First-principles data

crystal  space group  theory  result
PrPd₂Si  Pnma  DFT-r2SCAN  main component Vzz of the EFG tensor at Pd -7.75 ×10²¹ V/m²; Pd-site field-gradient asymmetry parameter 0.88; Pd NQCC (absolute value) 124 MHz; highest NQR transition frequency for Pd 33.3 MHz; main component Vzz of the EFG tensor at Si 1.90 ×10²¹ V/m²; Si-site field-gradient asymmetry parameter 0.94
Rb₃TlMn₂Br₉  P3̄m1  r²SCAN+U+rVV10  main component Vzz of the EFG tensor at Tl -1.96 ×10²¹ V/m²; Tl-site field-gradient asymmetry parameter 0.00; main component Vzz of the EFG tensor at Mn 0.08 ×10²¹ V/m²; Mn-site field-gradient asymmetry parameter 0.00; Mn NQCC (absolute value) 0.655 MHz; highest NQR transition frequency for Mn 0.196 MHz
Ta₂FeCoRh₂Zn₂  P4̄m2  DFT-r2SCAN  main component Vzz of the EFG tensor at Ta 1.79 ×10²¹ V/m²; Ta-site field-gradient asymmetry parameter 0.82; Ta NQCC (absolute value) 137 MHz; highest NQR transition frequency for Ta 27.2 MHz; main component Vzz of the EFG tensor at Fe -1.39 ×10²¹ V/m²; Fe-site field-gradient asymmetry parameter 0.00
C₈H₁₂CuN₁₈O₆  P1̄  r²SCAN+rVV10  main component Vzz of the EFG tensor at Cu -13.2 ×10²¹ V/m²; Cu-site field-gradient asymmetry parameter 0.14; Cu NQCC (absolute value) 70.4 MHz; highest NQR transition frequency for Cu 35.3 MHz